Calculated properties

* Zr in the Σ5 (001) twist grain boundary of BCC Mo, one solute atom per 0.99 nm²: r2SCAN meta-GGA (remark: not checked against measurements) free-surface segregation energy, ΔE_seg^FS, relative to substitutional solute in bulk Mo, for the lowest-energy site on either fracture surface (negative = segregation favored) -1.22 eV
* W(110) with half a monolayer of O adsorbed at three-fold hollows in a (2×1) pattern, surface W atom (bonded to O and 10 W, and to N of the adsorbate; 1.0 Å below the adsorbate-free surface's top heavy atom; one of 2 alike) beside the adsorbed product of the step Ti(NMe2)4 → Ti(NMe2)3* + NMe2*, coverage 0.88 per nm²: r2SCAN on r2SCAN+rVV10 geometries (remark: the product may have lower forms) atoms-in-molecules (AIM) charge on W in the ground state 0.49 e, Bader atomic charge q(W) in the core-hole final state, hole charge counted -0.07 e